First-principles data

Crystal	Symmetry	Case	Method	Result
Cr3Si4	I4/mmm	Ga substituting for Si (next to 6 Cr and 4 Si), 1 in 20	r2SCAN	D(E) averaged from about 0.4 eV below to about 0.4 eV above EF 0.347 states/eV per atom
HfSnS4	Imma	-	PET-MAD-S 1.6+D3(BJ) (machine-learned potential)	elastic-constant Debye temperature TD 275.2 K
Nb3Mo3SnGe	R3	In at the Sn position (InSn), 1 in 4	r2SCAN	cell parameter a 7.229 angstrom; unit cell dimension c 8.876 angstrom; average nearest-neighbor distance at the 12-coordinate dopant site 2.871 angstrom; volumetric strain based on volume per atom 0.072 %
Ca2AuO2Br	R-3m	-	GW (G0W0@PBE)	calculated VBM–CBM gap 4.17 eV
HgZn4Te5	Imm2	(100) surface, 6.5 Å film	HSE03	calculated VBM–CBM gap 2.16 eV
Pt9Pd2Sb	P4/mmm	Ag at the Pd position (AgPd), 1 in 8	r2SCAN	cell parameter a 4.006 angstrom; unit cell dimension c 11.71 angstrom; average nearest-neighbor distance at the 12-coordinate dopant site 2.810 angstrom; volumetric strain based on volume per atom 0.270 %
MgYCuP2	P3m1	(11-20) face, 8.0 Å film	HSE06	surface energy per unit area 1.08 J/m²
Sb3AsN4O4	P1	-	r2SCAN	atomic volume 18.7 Å³ per atom